DFT results

When Be_i at the core of the mixed threading dislocation with b = 1/3⟨11-23⟩ in hexagonal AlN [P6$_{3}$mc] (Burgers vector 1/3⟨11-23⟩, line along [0001], glide plane (1-100), lowest core structure found, one defect per 10.0 Å of line) is calculated with r²SCAN, the shortest interatomic distance from Be in the bulk crystal (charge state +2) is 1.66 Å and the net charge on the beryllium atom from Löwdin population analysis, for the bulk defect with total charge +2 is 1.62 e.